Computed values

Mg3HgS2Se2 (Pmm2) / MACE-MPA-0 (machine-learned potential) / volume 26.2 Å³/atom
In5As4Sb (I-4), +2.4% shear strain between [001] and [110] / GFN1-xTB (tight binding) (remark: without LO-TO splitting) / highest zone-center phonon 227 cm-1
SnPb5C4Ge2 (P1) / PET-MAD-S 1.6 (machine-learned potential) / bulk modulus 69 GPa
CuAgBa2As2 (P-6m2) / PBEsol+D3(BJ) / volume 24.4 Å³/atom
HgCu2GeS2Te2 (Fmm2), (010) biaxial strain, ε = +0.8% / PET-OMat-S (machine-learned potential) / energy relative to the unstrained cell 0.903 meV/atom / mean in-plane stress, positive in tension 0.749 GPa
Rb2PdF2I2 (Pmm2) / DFT-PBEsol (remark: doubtful) / hole mass (harmonic mean over directions) 1.199 m_e
Ca2PtO4 (Cmmm) / DFT-PBEsol (remark: without LO-TO splitting) / highest zone-center phonon 537 cm-1
LiZr2Mg2 (I4/mmm) / HSE12 (remark: doubtful: it relaxed to a cell whose proportions differ from the given one's by over 8%) / bulk modulus 59 GPa
Hg2Pb2SeTe3 (R-3m), same cell size and shape as Pb2Sn2SeTe3 / DFT-r2SCAN / mean distance to the nearest neighbour 3.151 Å / mean distance from the Hg site to its 6 nearest neighbours 3.090 Å
SnGe3O8 (Cmmm) / PET-OMAD-S (machine-learned potential) / shear modulus (Hill average) 109.1 GPa / Young's modulus (Hill average) 279.3 GPa / Poisson's ratio (Hill average) 0.280 / longitudinal speed of sound in a polycrystal 7.485 km/s / transverse speed of sound in a polycrystal 4.138 km/s / elastic Debye temperature 635.3 K
AsSb3Se3Te3 (Pm) / rVV10 / bulk modulus 31 GPa
YRu2SiP (I4mm), on the lattice of YFe2SiP / DFT-HSE06 / density of states within about 0.2 eV of the Fermi level 0.252 states/eV per atom